formula & symmetry & case & theory & remark & result \\
\hline
[Mn(C$_{2}$O$_{4}$)(H$_{2}$O)$_{4}$] dissolved in water & - & octahedral, sextet, ligand bound by 2 carboxyl O; ligand, in any protonation state: oxalate & B3LYP-D4/C-PCM with no outer waters & - & O-H bond length of the most positive H 0.971 Å; zero-point energy 316.5 kJ/mol; coordination number of Mn 6 \\
O(2×1)/Mo(110) with threefold-hollow adsorption at θ_O = 0.5 & - & N atom (in N2; bonded to N, and to Mo of the surface) of reacted N2O (split into N2 (on Mo) and O (on Mo)), adsorbate coverage of 0.89 per nm² & r²SCAN ΔSCF on r²SCAN+rVV10 geometries & not checked against measurements; other products may be lower & core-level N 1s binding-energy shift (relative to N bonded to N in gaseous N2O, after adding the adsorbate-free surface's work function) -3.16 eV; initial-state part of the N 1s shift (relative to N bonded to N in gaseous N2O, after adding the adsorbate-free surface's work function) 1.41 eV; final-state (screening) part of the N 1s shift (relative to N bonded to N in gaseous N2O, after adding the adsorbate-free surface's work function) -4.57 eV \\
diamond cubic silicon & - & Va$_{\mathrm{Si}}$–Va$_{\mathrm{Si}}$ center, lowest-energy configuration for each charge state & DD-r²SCAN & the spin is unsure & lowest principal value of the elastic dipole (positive if it expands the crystal) (charge -1, Fermi level at the valence band top) -27.7 eV; middle principal value of the elastic dipole (positive if it expands the crystal) (charge -1, Fermi level at the valence band top) -11.5 eV; highest principal value of the elastic dipole (positive if it expands the crystal) (charge -1, Fermi level at the valence band top) -7.6 eV \\
monoclinic HZO (HfZrO$_{4}$) & Pc & H$_{\mathrm{i}}$–Mg$_{\mathrm{Hf}}$ center, polar orthorhombic phase, Hf and Zr in alternate (001) planes, charge -1, atom: O with 2 Zr at 2.08 to 2.21 Å, 1 Hf at 2.16 Å and 1 Mg at 2.16 Å, 2.2 Å from the defect & DFT-r2SCAN & - & Bader charge of O (ground state) -1.38 e; change in the Bader charge of O (from the perfect crystal) -0.04 e \\
polar orthorhombic (Pca21) ZrO2 with S on 3.12% of the anion sites & - & at zero stress, Zr$_{32}$O$_{62}$S$_{2}$ supercell without domain walls, tensor axes: 1 long axis, 3 along P (P = 0 in fluorite) & DFT-r2SCAN & not checked against measurements & piezoelectric constant e33 -1.56 C/m²; piezoelectric constant e31 -1.75 C/m²; piezoelectric constant e32 -1.97 C/m²; piezoelectric constant e15 -0.28 C/m²; piezoelectric constant e24 0.73 C/m² \\
(2×1)-reconstructed Si$_{0.5}$Ge$_{0.5}$(100) with each dimer atom capped by one H & - & reaction Si-H* + Ru(tmm)(CO)3 → Si-Ru(CO)3(tmm·H)* (Ru(tmm)(CO)3 = tricarbonyl(trimethylenemethane)ruthenium), lateral cell area: 1.22 nm² & HSE06-D3(BJ)//r²SCAN+rVV10 & r2SCAN+rVV10 missed its lab check on barriers; from a constrained structure, not a true saddle; one random arrangement of the alloy & activation barrier (from the adsorbed state) 1.68 eV; transition-state energy (relative to the separated reactants) 1.14 eV \\
clean W(110) & - & reaction [C4H11O3Si]H* + HfCl4 → [C4H11O3Si]HfCl3* + HCl at a full inhibitor layer of butyltrihydroxysilane (bound by Si(nBu)(OH)3 → SiC4H11O3* + ½ H2; 5.4 per nm²), lateral cell area: 1.48 nm² & optB88-vdW//r²SCAN+rVV10 & not checked against measurements; from a constrained structure, not a true saddle & transition-state energy (relative to the separated reactants) 1.32 eV; activation barrier (from the adsorbed state) 1.86 eV \\
cubic VZn$_{3}$ & Pm$\bar{3}$m & - & r²SCAN+rVV10//rev-vdW-DF2 & not checked against measurements & formation energy -0.1 eV per atom \\
clean Re(0001) & - & surface Re atom (bonded to 9 Re; level with the surface's top heavy atom; one of 16 alike) & RPBE ΔSCF on r²SCAN+rVV10 geometries & - & core-level Re 4f7/2 binding energy (from the Fermi level, calibrated to one measured line) 40.20 eV; core-level Re 4f7/2 binding-energy shift (relative to the substrate's own line) -0.24 eV \\
polar orthorhombic (Pca21) HfO$_{2}$ with Gd on 6.25% of the cation sites and Ta on 6.25% of the cation sites & - & unstressed, a single quasi-random Hf$_{28}$Gd$_{2}$Ta$_{2}$O$_{64}$ supercell, uniform P reversal in which polar and spacer layers trade places & DFT-PBEsol & not checked against measurements & energy of the reversed state relative to the start, with the dopants left in place -2.1 meV per formula unit; spontaneous polarization (half the charge switched along c) 53.9 μC/cm² \\
the gas-phase dissociation SiH(NSi2H6) → SiH + NSi2H6 & - & - & ωB97M-V//ωB97X-D3(BJ) & not checked against measurements & bond dissociation energy at 0 K 4.68 eV \\
thermal ALD of RhAl on Al/Rh-terminated RhAl(110) from RhH(PF3)4, then Al(CH3)3, then H2 & - & doses: 10 Pa for 2 s then 100 Pa for 10 s then 100 Pa for 10 s, with 5 s purges & a mean-field microkinetic model on rev-vdW-DF2 (worse than guessing on published processes) & this model missed its lab check; growth from the precursor alone may be false; no growth of RhAl, with solid AlP favoured; that may be false, as this functional puts deposition too far uphill; not yet steady & net Al growth per cycle (300 °C) 0.57 atoms/nm²; net Rh growth per cycle (300 °C) 0.014 atoms/nm² \\
the gas-phase dissociative ionization e⁻ + RhCp(CO)(NCMe) → RhCp(NCMe)⁺ + CO + 2 e⁻ & - & NCMe: acetonitrile & PBE0-D3(BJ)//ωB97X-D3(BJ) & not checked against measurements & thermochemical threshold energy at 0 K 7.85 eV \\
an isolated pair of neutral Lu and Pt atoms & - & lowest electronic state found, head-on collision, by centre-of-mass energy & scalar-relativistic ωB97M-V & not checked against measurements; lacks spin-orbit coupling, which matters here & distance of closest approach (at 1 eV) 1.800 Å; distance of closest approach (at 3 eV) 1.743 Å; distance of closest approach (at 10 eV) 1.617 Å; distance of closest approach (at 30 eV) 1.439 Å; distance of closest approach (at 100 eV) 1.205 Å \\
the gas-phase reaction Sb(tBu)3 → Sb(tBu)2 + tBu & - & - & PBE0-D3(BJ) & - & Sb-C distance to the leaving ligand in the reactant 2.224 Å; total Wiberg-Mayer bond order to the leaving ligand 0.86; relaxed force constant of the bond that breaks 160 N/m; Bader charge on the leaving ligand in the reactant -0.31 e; electronic dissociation energy to unrelaxed fragments 240 kJ/mol \\
surface reaction between Zn(C$_{2}$H$_{5}$)* and RhF$_{6}$* giving Zn(C$_{2}$H$_{5}$)F* and RhF$_{5}$* on rhodium (111) & - & - & RPBE//rev-vdW-DF2 & the saddle is only one stage's, and another may be higher; DFT didn't follow the whole path & activation barrier from the separately adsorbed reactants 0.22 eV \\
gas-phase reaction CH2CHNCH2 → CH2CNCH2 + H & - & - & a collision-limit estimate on ωB97M(2)//PBE0-D3(BJ) with Lindemann falloff & not checked against measurements & log10 of an upper bound on the rate constant in s⁻¹ (300 °C, in 100 Pa of N2) -19.8 \\
β-silicon carbide & - & O$_{\mathrm{C}}$–O$_{\mathrm{C}}$ center, lowest-energy configuration for each charge state & DFT-r2SCAN & the pair may not be bound; not checked against measurements & lowest principal value of the elastic dipole (positive if it expands the crystal) (charge +4, Fermi level at the valence band top) -2.2 eV; middle principal value of the elastic dipole (positive if it expands the crystal) (charge +4, Fermi level at the valence band top) -1.2 eV; highest principal value of the elastic dipole (positive if it expands the crystal) (charge +4, Fermi level at the valence band top) 2.8 eV \\
gaseous Mo(OH)2⁻ & - & quartet, anion of: dihydroxomolybdenum & ωB97M-V//ωB97X-D3(BJ) & - & electronic energy of the sextet relative to the quartet 0.37 eV \\
initially bare Al(110), after adsorbing 13.3 O per nm² & - & reaction O(g) → O(surface), 0.90 nm² cell & rev-vdW-DF2//r²SCAN+rVV10 & r2SCAN+rVV10 missed its lab check; a rebuilt layer, which a real surface needn't reach & mean reaction energy (from zero up to this coverage) -7.87 eV \\
OH⁻-mediated Ti–O bond scission in the TiO$_{2}$ model cluster Ti(OH)$_{3}$-OTi(OH)$_{3}$ in water & - & 3 additional explicit water molecules, 1 M etchant, hydrolysis & ωB97M-V/C-PCM//B3LYP-D4 & this method missed its lab check; the change with temperature is unreliable; the metal has fewer neighbors than in many solids, so may react far more easily than its film; the metal may hold too few waters; ωB97M-V's barriers on metals are below measured ones; forms with a further bridge, which can be much lower, were left out & log10 of the Eyring rate per bond in s⁻¹ (80 °C, 1 mol/L of etchant) 7.7 \\
(101) face of α-cristobalite (SiO$_{2}$) bearing 4.9 chlorine atoms per square nanometer & - & aniline adsorbed, lateral cell area: 1.63 nm² & r²SCAN+rVV10 & - & change in the cell's dipole moment on adsorption (positive if its positive end points outward) -0.02 e Å; zero-point correction to the adsorption energy 0.02 eV; harmonic entropy of adsorption (250 °C, 1 bar) -155 J/(mol K) \\
surface reaction CH$_{3}$O* → HCHO* + H* on the Si-terminated IrSi(011) surface (axes b < a < c) & - & - & r²SCAN+rVV10//rev-vdW-DF2 & the same calculation in rev-vdW-DF2 missed its lab check & activation barrier from the adsorbed reactant 1.17 eV \\
the gas-phase dissociation TiCpCl⁻ → TiCp + Cl⁻ & - & - & ωB97M-V//ωB97X-D3(BJ) & not checked against measurements; a ground state's spin is unsure & dissociation energy at 0 K 2.43 eV \\